DFT results

When the strontium gadolinium cobalt oxide Sr₃GdCoO₆ [R3̄c] is calculated with r2SCAN+U, the me* (∥ ab) is 8.4 mₑ and the effective electron mass in the c direction is 6.1 mₑ.

We ran r2SCAN+U on Fe₅W(PO₄)₆ [P1] and found that its effective electron mass along a direction 19° from [010] is 23 mₑ, its electron effective mass along a direction 20° from [11̄1] is 35 mₑ and its electron effective mass along a direction 13° from [101̄] is 48 mₑ.